Computed values

crystal	case	theory	remark	¹⁷O NMR quadrupolar coupling parameter C_Q [MHz]
low-density amorphous InGaZnO4 (5.53 g/cm³)	O atom (bonded to 3 In and 1 Zn at 2.06 to 2.20 Å), defect-free, quenched sample 8	LAK on r2SCAN geometries	such values missed their lab check; a learned potential made the glass	-1.95